Computed values

PET-OMAD-S (machine-learned potential) gives NaAg3HfSe4 in P-43m a longitudinal speed of sound in a polycrystal of 2.760 km/s, a transverse speed of sound in a polycrystal of 1.173 km/s and an elastic Debye temperature of 131.8 K.

DFT (PBEsol) gives TaNbW2BC in P1 a longitudinal speed of sound in a polycrystal of 5.846 km/s, a transverse speed of sound in a polycrystal of 3.307 km/s and an elastic Debye temperature of 463.1 K.

DFT (PBEsol) gives Ge2LaRu2Si4Y in No. 38 a longitudinal speed of sound in a polycrystal of 5.561 km/s, a transverse speed of sound in a polycrystal of 2.966 km/s and an elastic Debye temperature of 378.0 K.

DFT (PBEsol) gives intermetallic FePtNi in No. 107 a longitudinal speed of sound in a polycrystal of 5.163 km/s, a transverse speed of sound in a polycrystal of 2.720 km/s and an elastic Debye temperature of 391.0 K.

DFT (PBEsol) predicts that Cu2InO16ScW4 in No. 5 has a longitudinal speed of sound in a polycrystal of 5.133 km/s, a transverse speed of sound in a polycrystal of 2.579 km/s and an elastic Debye temperature of 383.2 K.

DFT (PBEsol) gives Ni4Al3Ge in Im-3m a longitudinal speed of sound in a polycrystal of 6.211 km/s, a transverse speed of sound in a polycrystal of 3.110 km/s and an elastic Debye temperature of 456.5 K.

DFT (PBEsol) predicts that intermetallic YScW10 in No. 12 has a longitudinal speed of sound in a polycrystal of 4.787 km/s, a transverse speed of sound in a polycrystal of 2.522 km/s and an elastic Debye temperature of 329.9 K.

DFT (PBEsol) gives Hf3ZrC in Pm-3m a longitudinal speed of sound in a polycrystal of 4.525 km/s, a transverse speed of sound in a polycrystal of 2.389 km/s and an elastic Debye temperature of 300.5 K.

DFT (PBEsol) predicts that the molybdenum hafnium tantalum carbide MoHfTaC3 in No. 44 has a longitudinal speed of sound in a polycrystal of 6.911 km/s, a transverse speed of sound in a polycrystal of 4.085 km/s and an elastic Debye temperature of 605.2 K.

PET-OMat-S (machine-learned potential) predicts that CrFe4Ni in F-43m has a longitudinal speed of sound in a polycrystal of 5.778 km/s, a transverse speed of sound in a polycrystal of 3.509 km/s and an elastic Debye temperature of 508.4 K.

DFT (PBEsol) predicts that N3OS2Sc6 in No. 12 has a longitudinal speed of sound in a polycrystal of 8.528 km/s, a transverse speed of sound in a polycrystal of 5.089 km/s and an elastic Debye temperature of 713.4 K.

DFT (PBEsol) gives intermetallic Ca2Ag3Ga in No. 8 a longitudinal speed of sound in a polycrystal of 3.731 km/s, a transverse speed of sound in a polycrystal of 1.765 km/s and an elastic Debye temperature of 211.7 K.

PET-OMAD-S (machine-learned potential) predicts that intermetallic Zr2RuPd in No. 225 has a longitudinal speed of sound in a polycrystal of 4.663 km/s, a transverse speed of sound in a polycrystal of 1.790 km/s and an elastic Debye temperature of 232.8 K.

PET-OMat-S (machine-learned potential) predicts that intermetallic AlRuPdIn in No. 216 has a longitudinal speed of sound in a polycrystal of 4.766 km/s, a transverse speed of sound in a polycrystal of 2.094 km/s and an elastic Debye temperature of 281.0 K.

HSE06 hybrid DFT gives LaSc3S4 in Pm-3m a longitudinal speed of sound in a polycrystal of 6.095 km/s, a transverse speed of sound in a polycrystal of 3.215 km/s and an elastic Debye temperature of 395.2 K.

SevenNet-0 (machine-learned potential) gives magnesium hexafluorosilicate (MgSiF6) in No. 225 a longitudinal speed of sound in a polycrystal of 7.353 km/s, a transverse speed of sound in a polycrystal of 4.034 km/s and an elastic Debye temperature of 574.1 K.